{"compound": "tin (Sn)", "system": "thin (110)-oriented layer, about 8 Å thick, with silicon in place of the outermost tin", "method": "hybrid DFT (HSE06)", "electron work function [eV]": 4.01}
{"compound": "HfZr2MoC4", "space_group": "C2/m", "system": "(010) surface, 8.1 Å film", "method": "HSE12", "electron work function [eV]": 3.27}
{"compound": "Sr2Cu3Al6", "space_group": "P-62m, no. 189", "system": "(10-10) surface plane, 13.4 Å thick film", "method": "DFT (PBEsol)", "electron work function [eV]": 3.06}
{"compound": "CrPt5", "system": "(010) film, about 12 Å thick", "method": "hybrid DFT (HSE06)", "electron work function [eV]": 5.37}
{"compound": "Ca3Pd", "system": "thin (010)-oriented layer, film thickness ~10 Å", "method": "DFT (PBEsol)", "electron work function [eV]": 2.71}
{"compound": "MgLaIrSi2", "space_group": "I-4m2, no. 119", "system": "(100) surface plane, 8.2 Å thick film", "method": "DFT (PBEsol)", "electron work function [eV]": 3.65}
{"compound": "CuIn3", "space_group": "P21/m, no. 11", "system": "(110) surface plane, 3.5 Å thick film", "method": "optPBE-vdW", "electron work function [eV]": 4.14}
{"compound": "TaPd2Zn", "system": "thin (110)-oriented layer, film thickness ~8 Å", "method": "DFT (r2SCAN)", "electron work function [eV]": 4.51}
{"compound": "NiAl6", "space_group": "R-3, no. 148", "system": "(10-11) surface plane, 13.8 Å thick film", "method": "DFT (PBEsol)", "electron work function [eV]": 4.13}
{"compound": "Ba2PdGa2", "space_group": "C2/m", "system": "(010) surface, 8.6 Å film", "method": "TM", "electron work function [eV]": 2.70}
{"compound": "RuZn3", "space_group": "I4/mmm", "system": "(100) surface, 7.4 Å film", "method": "DFT-LDA", "electron work function [eV]": 4.08}
{"compound": "C40 niobium disilicide", "system": "(11-20) surface plane, 4.0 Å thick film", "method": "DFT (PBEsol)", "electron work function [eV]": 4.38, "observed": "NbSi2 (P6222): work function = 4.34 eV"}
{"compound": "Ni4Cu5", "space_group": "I4/mmm, no. 139", "system": "(101) surface plane, 9.5 Å thick film", "method": "r2SCAN+rVV10", "electron work function [eV]": 4.61}
{"compound": "PdNi2Al3", "space_group": "P4/mmm, no. 123", "system": "(110) surface plane, 8.2 Å thick film", "method": "DFT (PBEsol)", "electron work function [eV]": 4.79}
{"compound": "Ag2F5", "space_group": "C2/c, no. 15", "system": "(100) surface plane, 13.5 Å thick film", "method": "hybrid DFT (HSE06)", "electron work function [eV]": 7.33}
{"compound": "Ti2PtNi2", "system": "thin (100)-oriented layer, slab thickness of about 10 Å, indexed in the ordered cell, Ni atoms nearest the surface replaced with Pd", "method": "hybrid DFT (HSE06)", "electron work function [eV]": 3.93}
{"compound": "Fe5Si", "space_group": "P4/mmm", "system": "(101) surface, 10.6 Å film", "method": "DFT (r2SCAN)", "electron work function [eV]": 3.92}
{"compound": "Au4Ag3In2", "system": "(001) film, about 8 Å thick (on the ordered crystal's own axes)", "method": "DFT (r2SCAN)", "electron work function [eV]": 4.32}
{"compound": "Zr2PdSi2", "space_group": "Immm", "system": "(100) surface, 5.7 Å film", "method": "SG4", "electron work function [eV]": 3.83}
{"compound": "CaPtAl2", "system": "thin (11-20)-oriented layer, slab thickness of about 9 Å, indexed in the ordered cell, Al atoms nearest the surface replaced with In", "method": "DFT (r2SCAN)", "electron work function [eV]": 3.81}
{"compound": "Ti4Mo3", "system": "(10-11) film, about 11 Å thick ({433} on the underlying cubic axes), with Ta for the outermost Ti", "method": "DFT (r2SCAN)", "electron work function [eV]": 3.49}
{"compound": "Sc3Pd2Zn", "space_group": "P4/mmm, no. 123", "system": "(110) surface plane, 4.7 Å thick film", "method": "DFT (r2SCAN)", "electron work function [eV]": 3.50}
{"compound": "YAu3Ga2", "space_group": "C2/m", "system": "(100) surface, 22.9 Å film", "method": "DFT (r2SCAN)", "electron work function [eV]": 4.50}
{"compound": "KRuO3", "space_group": "R-3m, no. 166", "system": "(10-11) surface plane, 13.4 Å thick film", "method": "DFT (PBEsol)", "electron work function [eV]": 3.25}